Simulation summary

ωB97M-V//ωB97X-D3(BJ) run on gaseous ZrF(NH2), name: amidofluorozirconium (remark: not checked against measurements) finished: anion vertical electron detachment energy (VEDE) = 0.86 eV
r²SCAN+rVV10 run on polar orthorhombic (Pca21) Hf0.5Zr0.5O2 with Ca on 6.25% of the cation sites and compensating vacancies on 3.12% of the O sites, (001) film at -2% biaxial strain, one quasi-random Hf15Zr15Ca2O62 cell finished: density = 8.060 g/cm³, effective polar phonon wavenumber = 313 cm-1
scalar-relativistic r²SCAN run on single gas-phase pair of neutral Mn and Ag atoms, lowest-lying state found, measured from the free-atom dissociation limit (remark: not checked against measurements) finished: interatomic potential at 1.2 Å = 54.52 eV, interatomic potential at 1.3 Å = 35.45 eV, interatomic potential at 1.4 Å = 23.11 eV, interatomic potential at 1.5 Å = 15.06 eV, interatomic potential at 1.6 Å = 9.242 eV, interatomic potential at 1.8 Å = 2.937 eV
r²SCAN+rVV10//rev-vdW-DF2 run on CH3NH2 adsorbed on Si-terminated TiSi(210) (axes b < c < a) (remark: the same calculation in rev-vdW-DF2 missed its lab check) finished: adsorption energy, with more negative values meaning stronger binding = -1.47 eV, formation energy relative to CH4(g), NH3(g) and H2(g) = -0.32 eV
PBE0-D3(BJ)/SMD//B3LYP-D4 run on H2O2-mediated Si–O bond scission in the SiO2 model cluster Si(OH)3-OSiH3 in water without cleavage of the etchant's O–O bond, associative pathway, 3 additional explicit waters, etchant concentration 1 mol/L (remark: this method missed its lab check) finished: Gibbs free energy barrier at 25 °C (largest rise from the reactants or any preceding minimum) = 94.7 kJ mol⁻¹, log10 of the pseudo-first-order Eyring rate constant per bond in s⁻¹ at 25 °C and 1 mol/L etchant = -3.8
PBE0-D3(BJ) on r²SCAN+rVV10 geometries run on sp²-hybridized amorphous BN, one H2 molecule, at the migration bottleneck of one glass model, inside a ring with 7 B and 7 N members, centred 1.66 Å from the nearest atom before gas insertion, tightest contact 1.98 Å from guest H to host N (remark: not checked against measurements; the glass is a bond-switching model; bonds of the glass change; for the intact gas, which may also react with the glass) finished: activation energy for permeation, from the gas phase to the top of the easiest path through the glass = 1.29 eV, Ea for diffusion (highest transition state on the easiest route through the glass vs. the most stable site) = 1.47 eV
DD-PBE0 run on a-In2O3 with interstitial H, mean value over the sites (remark: a learned potential made the glass; not checked against measurements; in r2SCAN it would probably ionise first at some sites; a larger cell would probably lower r2SCAN's barrier at some sites) finished: smallest activation energy for an elementary H jump between metal cations, charge state -1 = 0.76 eV
LAK on r²SCAN geometries run on a-InGaZnO4, O atom (bonded to 2 Ga and 1 Zn; 3.28 Å from the defect) at an O vacancy (charge 0; the missing O was bonded to 1 In and 2 Ga; nearest metals Ga at 1.6 Å, Ga at 1.8 Å, In at 2.3 Å, Zn at 2.9 Å and Zn at 3.0 Å) (remark: such values missed their lab check; a learned potential made the glass) finished: ¹⁷O quadrupole coupling constant (C_Q) = 4.33 MHz
B3LYP-D4/C-PCM run on intermediate in the aqueous cleavage of the Si-Si bond of Si(SiH3)2(OH)-SiH3 (a cluster model of silicon) by HF2⁻, no further explicit waters, etchant at 1 mol/L, associative path; at this point: adduct finished: silicon–silicon separation along the bond to the leaving group = 2.349 Å, d(Si–F) of the new bond = 1.795 Å, new bond–leaving group bond angle = 93 °
r²SCAN+rVV10 run on bare tungsten(110), bis(cyclopentadienyl)dihydridomolybdenum adsorbed on a full inhibitor layer of bis(dimethylamino)dimethylsilane (bound by SiMe2(NMe2)2 → SiC4H12N* + C2H6N*; 1.3 per nm²), less one molecule per cell,, surface cell area 1.48 nm² finished: closest C···W contact, C of the molecule to W of the surface = 2.11 Å, closest Mo···W contact, Mo of the molecule to W of the surface = 2.58 Å, Δz of the precursor's Mo from the undisturbed layer's top heavy atom, positive above it = -1.4 Å, net molecular charge in the adsorbed state (Bader partitioning) = -1.95 e
r2SCAN meta-GGA run on monoclinic HfO2 in P21/c, N on O's site next to interstitial H, on the O site with 3 Hf neighbours at a mean 2.08 Å, net spin 1 μB at charge +3 and 0 μB at charge +2, in a metastable form at charge +3 (remark: it has rearranged away from the named sites; one charge is never the lowest (negative U); the pair isn't bound at some charges; one charge would lose its carrier to a band; the host itself traps this carrier about as well; this method missed its lab check) finished: charge-state transition level (3+/2+) referenced to the VBM = -0.10 eV, charge-state transition level (3+/2+) under the CBM = 4.68 eV
r²SCAN+rVV10 run on wurtzite Al0.67Sc0.33N doped with 8.33% La on the cation sites, (0001) film under +1% biaxial strain, one quasirandom Al28Sc16La4N48 supercell, lowest of the unconstrained polarization-reversal paths found, 48 f.u. reversed finished: VTS per cation = 25.12 Å3, c/a ratio at the transition state = 1.526, calculated electronic band gap (at the transition state) = 2.7 eV
r²SCAN+rVV10 run on β-Si3N4(0001) with 6.0 NH2 and 6.0 NH per nm², etch step (*N)2(*NH)Si(OCH3) + HF(g) + H2O(g) → (*N)2(*NH)SiF + CH3OH(g) + H2O(g) (HF replacing OCH3, with H2O as the proton's relay), 1.50 nm² cell finished: d(Si–F) of the new bond in the product = 1.61 Å
ωB97X-D3(BJ) run on gaseous TeH(SiH3), name: hydrido(silyl)tellurium finished: zero-point energy correction = 0.870 eV, harmonic wavenumber of the lowest-frequency vibration = 154 cm-1, highest harmonic vibrational frequency = 2269 cm-1
r²SCAN+rVV10 run on clean (111) surface of rhodium, O atom (bonded to Ru, and to 2 Rh of the surface; one of 2 alike) of intact adsorbed RuO4, adsorption density 1.01 nm⁻² (remark: partly dissociated, with a bond stretched by over 18%; at best metastable, as a reacted form is lower) finished: interatomic distance between bonded O and Ru atoms = 1.99 Å, length of the shortest bond from oxygen to surface rhodium = 2.02 Å, distance from O to the farthest surface Rh atom bonded to it = 2.04 Å, height above the topmost non-hydrogen atom of the adsorbate-free surface = 1.6 Å
GGA-PBEsol run on calcium-doped tetragonal HfO2 (space group P42/nmc) with Ca on 6.25% of its cation sites and compensating vacancies on 3.12% of its O sites, fully relaxed, single Hf30Ca2O62 SQS (remark: the same calculation in r2SCAN+rVV10 missed its lab check; the tetragonal cell is distorted, and is tetragonal only on average) finished: average low-frequency dielectric constant at constant strain = 28.9, smallest principal component of the clamped static dielectric tensor = 26.2, intermediate principal component of the static permittivity tensor (clamped) = 27.5, largest principal low-frequency dielectric constant, clamped (fixed strain) = 32.8